Computed values

At the MS2 level, tetragonal Al2GeMn2Pb (P4mm) shows a magnetization M of 0.58 μB/atom.
According to DFT (r2SCAN), Ca2Fe2O5 (Cc) has a magnetization M of 0.00 μB/atom.
At the PBE+U level, trigonal F6FeMgSr (P-31c) shows a magnetization M of 0.44 μB/atom.
At the DFT-PBE level, monoclinic MoS4V (P21/c) (external pressure of 5 GPa) shows a magnetization M of 0.53 μB/atom.
At the DFT (r2SCAN) level, CsScCoF6 (Imma) shows a magnetization M of 0.00 μB/atom.
At the DFT-PBEsol level, Co3GeSnS2 (R-3m) (-1.5% biaxial strain in the (0001) plane) shows a magnetization M of 0.00 μB/atom.
At the DFT-PBEsol level, EuCaBi (I4/mmm) shows a magnetization M of 2.48 μB/atom.
At the rev-vdW-DF2 level, monoclinic vanadium oxymonochloride (P2/c) shows a magnetization M of 0.00 μB/atom.